- HfSi2C3 (space group P3m1): LDA hole mass (harmonic mean over directions) 0.271 m_e
- ThGeO4 (space group I41/a), -1.5% biaxial strain in the (001) plane: r²SCAN hole mass (harmonic mean over directions) 1.585 m_e, energy relative to the unstrained cell 5.766 meV/atom, mean in-plane stress, positive in tension -4.870 GPa
- YLa3O6 (space group R-3, rhombohedral), -3% biaxial strain in the (0001) plane, other dimensions held: LDA (remark: doubtful) hole mass (harmonic mean over directions) 2.450 m_e
- PbZnSSe (space group P3m1): PBE+U hole mass (harmonic mean over directions) 0.533 m_e
- ZrSiC2 (space group P6_3mc, hexagonal): PBEsol hole mass (harmonic mean over directions) 0.201 m_e
- AlNi2Ti2Sb (space group R3m, rhombohedral): PBEsol hole mass (harmonic mean over directions) 0.819 m_e
- Pb2BiTaO6 (space group R-3), +2% uniaxial strain along [11-20]: mBJ (remark: doubtful) hole mass (harmonic mean over directions) 0.564 m_e
- ScPb2SbO6 (space group P4/mmm), +3.6% biaxial strain in the (100) plane, other dimensions held: r²SCAN hole mass (harmonic mean over directions) 0.691 m_e, energy relative to the unstrained cell 37.02 meV/atom, mean in-plane stress, positive in tension 11.28 GPa
- Ga3AlN4 (space group Pm): r²SCAN hole mass (harmonic mean over directions) 0.522 m_e
- GeSiN2O (space group Cm, monoclinic): PBE (remark: doubtful) hole mass (harmonic mean over directions) 2.829 m_e
- Ti2Sc2O7 (space group C2/m, monoclinic), +1.5% biaxial strain in the (010) plane: GLLB-SC (remark: doubtful) hole mass (harmonic mean over directions) 1.931 m_e
- Y3LaO6 (space group R3, rhombohedral): r²SCAN hole mass (harmonic mean over directions) 1.808 m_e
- SnSiGeO6 (space group P1, triclinic): PBEsol (remark: doubtful) hole mass (harmonic mean over directions) 3.889 m_e
- ordered ZnS0.25Se0.25Te0.5 (space group P3m1, trigonal): r²SCAN hole mass (harmonic mean over directions) 0.302 m_e
- NaTlZn2F6 (space group Pmm2), at 5 GPa: PBEsol (remark: doubtful) hole mass (harmonic mean over directions) 1.422 m_e
- Ti2HfBa3O9 (space group Pmm2, orthorhombic): WC (remark: doubtful) hole mass (harmonic mean over directions) 1.232 m_e